Simulation summary

orthorhombic Y₂ScInN₄ [Cmmm, #65] / rVV10 / theoretical min. direct gap 0.870 eV
Sn2GeSi5 [P3m1], +1.6% biaxial strain in the (0001) plane / HISS+SOC (remark: doubtful) / theoretical min. direct gap 0.259 eV
tetragonal MgIn₂Se₄ [I4̄, #82] / DD-r2SCANH / theoretical min. direct gap 2.778 eV
Ag3AlGa2O6 [C2/m] / DFT (LDA) / theoretical min. direct gap 1.063 eV
monoclinic LaAlSeS [Pm, #6], biaxial ε∥ = +0.8%, (001) plane / hybrid DFT (HSE06) / theoretical min. direct gap 1.377 eV
monoclinic Mg₂Cd₂Se₃Te [Pm, #6] / HISS / theoretical min. direct gap 2.290 eV
Ba6HfO8 [Fm-3m] / hybrid DFT (HSE06) / theoretical min. direct gap 3.808 eV
monoclinic CaSbO₂Cl [P2₁/m, #11] / DD-r2SCANH+SOC / theoretical min. direct gap 6.028 eV
SnSi3 [P3m1], +0.75% biaxial strain in the (0001) plane / mBJ / theoretical min. direct gap 0.567 eV
CdMgS2 [R3m] / DFT (r2SCAN) / theoretical min. direct gap 2.249 eV
tetragonal Mg₂LiInS₄ [I4̄2m, #121] / HISS / theoretical min. direct gap 4.335 eV
rhombohedral KCuCl₂ [R3̄m, #166] / hybrid DFT (HSE06) / theoretical min. direct gap 5.071 eV
hexagonal CsLaO₂ [P6₃/mmc, #194], constrained to the FrLaO₂ lattice / WC / theoretical min. direct gap 2.873 eV
zircon-type BTaO₄ / HLE17 / theoretical min. direct gap 3.495 eV
orthorhombic AgAlO₂ / DFT-PBEsol / theoretical min. direct gap 0.958 eV
Mg3Zn3S2Se4 [Cm], on the lattice of Cd3Zn3S2Se4 / hybrid DFT (HSE06) / theoretical min. direct gap 2.816 eV